DFT results

When Mg/Zr co-substituted wurtzite AlN with cation-site fractions of 16.7% Mg and 16.7% Zr ((0001) film, biaxial strain ε = -2%, one quasi-random cation arrangement in an Al32Mg8Zr8N48 cell) is calculated with r²SCAN (remark: not checked against measurements), the piezoelectrically stiffened longitudinal sound velocity along the c axis is 9.10 km/s.
We ran r²SCAN on wurtzite Al0.67Sc0.33N with La on 8.33% of the cation sites ((0001) film at -3% biaxial strain, one quasi-random Al28Sc16La4N48 cell) (remark: not checked against measurements) and found that its piezoelectrically stiffened longitudinal sound velocity along the c axis is 8.46 km/s.
We ran r²SCAN on Ti,C-codoped wurtzite Al0.67Sc0.33N with 8.33% of the cation sites occupied by Ti and 8.33% of the anion sites by C (zero pressure, one Al28Sc16Ti4C4N44 SQS) and found that its piezoelectrically stiffened longitudinal sound velocity along the c axis is 8.45 km/s.
We ran GGA-PBEsol on wurtzite Al0.67Sc0.33N with Mg on 8.33% of the cation sites and O on 8.33% of the anion sites (stress-free, one quasi-random Al28Sc16Mg4N44O4 cell) and found that its piezoelectrically stiffened longitudinal sound velocity along the c axis is 8.23 km/s.